r²SCAN gives CuIrSn4 [#141] an average net Bader charge per Ir atom of -1.28 e, an average net Bader charge per Cu atom of -0.40 e and an average net Bader charge per Sn atom of 0.42 e.
r²SCAN predicts that Ba4Ga4Al [P42/n] has an average net Bader charge per Ba atom of 0.95 e, an average net Bader charge per Ga atom of -1.06 e and an average net Bader charge per Al atom of 0.45 e.
r²SCAN gives AuCa2Ga2 [#12] an average net Bader charge per Ca atom of 1.37 e, an average net Bader charge per Au atom of -1.40 e and an average net Bader charge per Ga atom of -0.67 e.
r²SCAN gives Ba3CaIrO6 [R-3c] an average net Bader charge per Ba atom of 1.53 e, an average net Bader charge per Ca atom of 1.51 e, an average net Bader charge per Ir atom of 1.59 e and an average net Bader charge per O atom of -1.28 e.
r2SCAN+rVV10 predicts that Mg2Rb2S2Se [#12] has an average net Bader charge per Rb atom of 0.80 e, an average net Bader charge per Mg atom of 1.66 e, an average net Bader charge per Se atom of -1.59 e and an average net Bader charge per S atom of -1.67 e.
r²SCAN gives Au2Sc3Zn [#164] an average net Bader charge per Sc atom of 1.60 e, an average net Bader charge per Au atom of -1.95 e and an average net Bader charge per Zn atom of -0.91 e.
r²SCAN predicts that IrO6ScSr2 [#12] has an average net Bader charge per Sr atom of 1.63 e, an average net Bader charge per Sc atom of 2.07 e, an average net Bader charge per Ir atom of 2.06 e and an average net Bader charge per O atom of -1.23 e.
r²SCAN gives MoCoP2 [Pnma] an average net Bader charge per Mo atom of 0.92 e, an average net Bader charge per Co atom of 0.12 e and an average net Bader charge per P atom of -0.52 e.
r²SCAN predicts that Nd2O7Ti2 [#4] has an average net Bader charge per Nd atom of 2.25 e, an average net Bader charge per Ti atom of 2.31 e and an average net Bader charge per O atom of -1.30 e.
r²SCAN predicts that CEuF3Na2O3 [#61] has an average net Bader charge per Na atom of 0.90 e, an average net Bader charge per Eu atom of 2.24 e, an average net Bader charge per C atom of 2.37 e, an average net Bader charge per O atom of -1.32 e and an average net Bader charge per F atom of -0.82 e.
r²SCAN predicts that Al8Fe9Hf2 [#166] has an average net Bader charge per Hf atom of 1.45 e, an average net Bader charge per Fe atom of -1.38 e and an average net Bader charge per Al atom of 1.19 e.
r²SCAN gives Br3Gd5O10Te2 [#12] an average net Bader charge per Gd atom of 2.17 e, an average net Bader charge per Te atom of 2.33 e, an average net Bader charge per Br atom of -0.73 e and an average net Bader charge per O atom of -1.33 e.
r²SCAN predicts that Ag2In2La [#139] has an average net Bader charge per La atom of 1.60 e, an average net Bader charge per Ag atom of -0.78 e and an average net Bader charge per In atom of -0.01 e.
r2SCAN+rVV10 predicts that Cl6KTa [#15] has an average net Bader charge per K atom of 0.90 e, an average net Bader charge per Ta atom of 2.62 e and an average net Bader charge per Cl atom of -0.59 e.
r2SCAN+rVV10 predicts that AgGa4InTe8 [#5] has an average net Bader charge per Ag atom of 0.11 e, an average net Bader charge per In atom of 0.81 e, an average net Bader charge per Ga atom of 0.68 e and an average net Bader charge per Te atom of -0.45 e.
r2SCAN+rVV10 predicts that Cs2Hg2I6Sr [#12] has an average net Bader charge per Cs atom of 0.84 e, an average net Bader charge per Sr atom of 1.55 e, an average net Bader charge per Hg atom of 0.23 e and an average net Bader charge per I atom of -0.62 e.
r2SCAN+rVV10 gives CaICl2 [P-1] an average net Bader charge per Ca atom of 1.60 e, an average net Bader charge per I atom of 0.01 e and an average net Bader charge per Cl atom of -0.80 e.
r2SCAN+U predicts that Mg2Ni2O6Rh [#12] has an average net Bader charge per Mg atom of 1.76 e, an average net Bader charge per Ni atom of 1.30 e, an average net Bader charge per Rh atom of 1.52 e and an average net Bader charge per O atom of -1.27 e.
r2SCAN+rVV10 gives K6P5Zn [#59] an average net Bader charge per K atom of 0.75 e, an average net Bader charge per Zn atom of 0.31 e and an average net Bader charge per P atom of -0.96 e.
r²SCAN gives MgScZn4 [#216] an average net Bader charge per Sc atom of 1.44 e, an average net Bader charge per Mg atom of 1.55 e and an average net Bader charge per Zn atom of -0.75 e.
r²SCAN gives BaNi2Ga3 [Cmcm] an average net Bader charge per Ba atom of 1.10 e, an average net Bader charge per Ni atom of -0.44 e and an average net Bader charge per Ga atom of -0.08 e.
r²SCAN gives Rh6SnTi5 [#71] an average net Bader charge per Ti atom of 1.43 e, an average net Bader charge per Rh atom of -1.26 e and an average net Bader charge per Sn atom of 0.44 e.
r2SCAN+rVV10 gives C3H14Cl5N [#9] an average net Bader charge per C atom of 0.25 e, an average net Bader charge per H atom of 0.19 e, an average net Bader charge per N atom of -1.08 e and an average net Bader charge per Cl atom of -0.46 e.
r2SCAN+rVV10 gives CuSbSrTe3 [#11] an average net Bader charge per Sr atom of 1.46 e, an average net Bader charge per Cu atom of 0.13 e, an average net Bader charge per Sb atom of 0.74 e and an average net Bader charge per Te atom of -0.78 e.
r²SCAN predicts that CsHfNaO3 [#63] has an average net Bader charge per Cs atom of 0.81 e, an average net Bader charge per Na atom of 0.88 e, an average net Bader charge per Hf atom of 2.53 e and an average net Bader charge per O atom of -1.41 e.
r²SCAN gives AgAu6Zn3 [#11] an average net Bader charge per Ag atom of 0.24 e, an average net Bader charge per Au atom of -0.37 e and an average net Bader charge per Zn atom of 0.65 e.
r²SCAN gives CaMgZn [#62] an average net Bader charge per Ca atom of 1.31 e, an average net Bader charge per Mg atom of 1.07 e and an average net Bader charge per Zn atom of -2.38 e.
r2SCAN+rVV10 gives La6CrGe2Se14 [P1] an average net Bader charge per La atom of 1.86 e, an average net Bader charge per Cr atom of 1.09 e, an average net Bader charge per Ge atom of 1.04 e and an average net Bader charge per Se atom of -1.02 e.
r²SCAN gives La6Pt2Sn [#71] an average net Bader charge per La atom of 0.97 e, an average net Bader charge per Pt atom of -1.94 e and an average net Bader charge per Sn atom of -1.94 e.
r²SCAN predicts that Cu8In3Zr [#160] has an average net Bader charge per Zr atom of 1.55 e, an average net Bader charge per Cu atom of -0.29 e and an average net Bader charge per In atom of 0.25 e.
r²SCAN predicts that Ga9Ir2 [#7] has an average net Bader charge per Ir atom of -1.37 e and an average net Bader charge per Ga atom of 0.30 e.
r²SCAN predicts that Au3SbS3 [R3c] has an average net Bader charge per Au atom of 0.14 e, an average net Bader charge per Sb atom of 1.17 e and an average net Bader charge per S atom of -0.53 e.